formula; system; functional; remark; ²⁹Si a_iso [MHz]; ²⁹Si anisotropic hyperfine parameter b (with A∥ = a + 2b) [MHz]
4H-SiC; silicon vacancy adjacent to a sulfur substitutional on carbon (V_Si–S_C), 4H polytype, charge -1, spin 1/2, on the hexagonal site of C and the quasi-cubic site of Si, about C1 symmetry, nucleus: Si with 4 C at 1.85 to 1.89 Å, 1.85 Å from the atom with the most spin; DD-PBE0 on HSE06 geometries; the isotropic part lacks core polarization; 28.9; 1.24
Si; interstitial cobalt atom adjacent to gallium on a lattice site (Co_i–Ga_Si), charge 0, spin 1, about C3v symmetry, nucleus: Si with 4 Si at 2.35 to 2.36 Å, 4.52 Å from the atom with the most spin, mean of 3 alike; hybrid DFT (HSE06); the isotropic part lacks core polarization; -3.87; -0.45